Simulation summary

CsBa2AsCl2 in P-6m2, +2.25% strain along [11-20], no Poisson relaxation by MACE-MPA-0 (machine-learned potential) => strain energy 2.242 meV atom⁻¹, longitudinal stress in uniaxial tension (+) or compression (−) 0.783 GPa
cubic cesium hexafluoroaluminate, +2% strain along [111], no Poisson relaxation by RPBE => strain energy 0.663 meV atom⁻¹, longitudinal stress in uniaxial tension (+) or compression (−) 0.425 GPa